First-principles data

tetragonal InPdPt2 (space group P4/mmm) / r2SCAN / In quadrupolar coupling magnitude: 27.5 MHz / highest In NQR frequency: 4.58 MHz
AlF6LiSr (LiSAF) / r2SCAN / Sr quadrupolar coupling magnitude: 32.6 MHz / highest Sr NQR frequency: 5.43 MHz / Al-site V_zz: 0.008 ×10²¹ V/m² / EFG asymmetry (Al): 0.00 / Al quadrupolar coupling magnitude: 0.028 MHz / highest Al NQR frequency: 0.008 MHz
KMo2O2(PO4)(P2O7) (space group C2/c) / r2SCAN+U / Mo quadrupolar coupling magnitude: 4.61 MHz / highest Mo NQR frequency: 1.38 MHz
HoCoGa (space group Pnma) / r2SCAN / Ga quadrupolar coupling magnitude: 20.5 MHz / highest Ga NQR frequency: 10.3 MHz